DFT results

crystal; space group; system; functional; result
La3Te3S(11-20) surface; R3c; -; r2SCAN+rVV10; surface formation energy 0.7 J/m²
Cu2Zn5BeAl2Se4S6; C2; As on Se's site; the study of a defect (r2SCAN, along one configuration coordinate); "Huang-Rhys factor of the defect 9.9; room-temperature linewidth of the acceptor emission band 0.29 eV"
Mn3Pd6Bi intermetallic; P21/m; -; DFT-r2SCAN; "maximum local moment m_max 4.16 μB; net magnetization 0.00 T; absolute spin polarisation at the Fermi level 0.00 %; E(lowest non-FM order) − E(FM) -129.7 meV per magnetic atom"
manganese phosphide (Mn2P); Pnma; (112) slab; DFT-r2SCAN; surface formation energy 1.6 J/m²
MnGa3O6; P-1; (001) surface; DFT-r2SCAN; ionisation energy 5.9 eV
K2AsP2; Fmmm; -; r2SCAN+rVV10; magnetization M 0.0 Bohr magnetons per atom
vanadium cadmium carbide (V16Cd8C11); R-3m; (0001) slab; DFT-PBEsol; surface formation energy 0.7 J/m²
barium ruthenium phosphide (BaRu2P2); I4/mmm; -; DFT-r2SCAN; "crystallographic density D_x 6.69 g/cm3; energy relative to the most stable decomposition products -240 meV/atom; E_coh 5.36 eV/atom; density of states at the Fermi energy 0.32 per eV per atom"
RhPt2 intermetallic; Immm; (013) slab; r2SCAN+rVV10; E_vac − E_F 5.5 eV
silver molybdenum oxide (Ag6Mo2O9); R-3m; -; r2SCAN+U; magnetization M 0.0 Bohr magnetons per atom
strontium niobium oxide (Sr3Nb2O7); Cmcm; -; DFT-r2SCAN; incompressibility 155 GPa
SnMo6Se8; R-3; -; DFT-r2SCAN; heat of formation -0.6 eV/atom
Ba7Ti32TeO72; Amm2; -; DFT-HSE06; computed band gap with SOC 2.54 eV
Ba6Nd2YMo3O18; C2/m; -; r2SCAN+U; "crystallographic density D_x 6.39 g/cm3; energy relative to the most stable decomposition products 4 meV/atom"
cubic BAs; F-43m; -; HSE06 with spin-orbit coupling; "minimum direct gap minus fundamental gap from HSE06 with spin-orbit coupling 2.15 eV; SOC-induced band gap narrowing (HSE06) 0.08 eV"
Ba9Sc2Hf6O23F2; I-4m2; -; DFT-r2SCAN; mean atomic volume 15 Å³ per atom
Li5Ga4Al11O10N10; Pmc21; -; DFT-HSE06; heat of formation -2.0 eV/atom
Co3Pt5; Cmmm; -; DFT-r2SCAN; mean atomic volume 14 Å³ per atom
LiCuCdSiSe4; P21/c; -; r2SCAN+rVV10; heat of formation -0.7 eV/atom
zirconium molybdenum oxide (ZrMo3O8); P-3m1; (0001) slab; DFT-r2SCAN; surface formation energy 1.5 J/m²
K3VO4; P63; (10-10) surface; DFT-r2SCAN; surface formation energy 0.2 J/m²
ZnGaON; R3m; -; the study of doping limits (r2SCAN+rVV10, against HSE06's band edges); "p-type pinning energy relative to the VBM 1.78 eV; n-type Fermi-level pinning position below the conduction band edge -0.52 eV; lesser of the p-type doping limit above E_V and the n-type doping limit below E_C -0.52 eV"
strontium copper iridium oxide (Sr5CuIr4O18); P1; -; DFT-r2SCAN; "crystallographic density D_x 6.48 g/cm3; energy relative to the most stable decomposition products 42 meV/atom; E_coh 4.97 eV/atom"
MgSc2HfTe6; I41/amd; -; r2SCAN+rVV10; "crystallographic density D_x 5.53 g/cm3; energy relative to the most stable decomposition products 44 meV/atom; E_coh 4.37 eV/atom"